Simulation summary

| compound | space group | theory | result | measured |
|---|---|---|---|---|
| Hg4In3 | P-1 | r2SCAN meta-GGA | net spin moment 0.0 μB per atom | - |
| InCuTeS | I212121, no. 24 | HSE06+D3 | enthalpy of formation -0.4 eV per atom | - |
| Ba4Hf3O10 | I4/mmm | r2SCAN meta-GGA | highest Γ-point phonon frequency without LO–TO splitting 709 cm^-1; Raman scattering efficiency of the strongest peak in the 120–400 cm⁻¹ range 18.3 10⁻⁹ per cm and steradian; integrated intensity of the strongest Raman peak between 120 and 400 cm⁻¹ relative to the whole spectrum 21 %; differential Raman cross-section per unit volume summed over all non-LO lines between 120 and 400 cm⁻¹ 38.5 10⁻⁹ per cm and steradian | - |
| Rh4Ca3Ge4 | I-43m, no. 217 | r2SCAN meta-GGA | volume 20 A^3/atom | - |
| Sc2MgO4 | Fd-3m, no. 227 | HSE06 hybrid DFT | a-axis lattice thermal conductivity at room temperature (BTE, HSE06) 23.16 W/m-K; κ_lat along the b axis at room temperature from the phonon Boltzmann equation in HSE06 23.16 W/m-K; HSE06 κph(300 K) along the crystallographic c axis from the Peierls–Boltzmann equation 23.16 W/m-K; Λ50 at room temperature (phonon BTE, HSE06) 111.1 nm; direction-averaged LTC in the isotopically pure limit at room temperature (phonon BTE at the HSE06 level) 23.33 W/m-K; 4-phonon scattering normalised by total scattering for heat-transporting modes at room temperature (phonon Boltzmann equation, HSE06 hybrid DFT) 3.3 % | - |
| TiBiO4 | P-1, no. 2 | r2SCAN meta-GGA | D_calc 7.28 g/cm3; ΔE vs. competing phases 46 meV atom⁻¹; E_coh 5.24 eV per atom | - |
| chalcopyrite ZnSiAs2(102) | - | r2SCAN meta-GGA | surface formation energy 0.8 J m⁻² | - |
| Al4IrCeSi2(102) | P4/mmm, no. 123 | r2SCAN meta-GGA | surface formation energy 1.1 J m⁻² | - |
| NiZn2SeO6 | R3, no. 146 | r2SCAN+U | volume 10 A^3/atom | - |
| Y5Si3H | P63/mcm, no. 193 | r2SCAN, from the Fermi surface | average plasma frequency 2.15 eV | - |
| τ-boride Al3Ni20B6 | - | r2SCAN meta-GGA | width of the photon-energy interval showing hyperbolic behaviour 0.00 eV; CIELAB chroma C*ab 9; L* colour parameter 78; red–green coordinate a* 0.00; CIE 1976 colour parameter b* 9; minimum principal-axis plasma energy ħω_p,min 2.97 eV | - |
| orthorhombic perovskite ZrSrO3 | Pnma, no. 62 | Boltzmann equation in r2SCAN | fraction of the phonon thermal conductivity carried by interband tunneling at room temperature (r2SCAN BTE) 15.52 %; κL anisotropy (max/min) at room temperature from the r²SCAN phonon BTE 1.06; minimum principal component of κph(300 K) from the BTE at the r²SCAN level 3.67 W/m-K; average frequency-normalised phonon broadening at room temperature at the r2SCAN level 3.2 %; Tr(κL)/3 (r2SCAN, T = 300 K) 3.76 W/m-K | thermal conductivity 0.0226 W/(cm K), or 2.26 W/(m K) (ceramic, 298.2 K, 88% dense) |